- AlGeTe3 in R-3: r2SCAN+rVV10, without spin-orbit coupling, averaged at 300 K, over all directions mean hole effective mass m$_h$* 0.45 m_e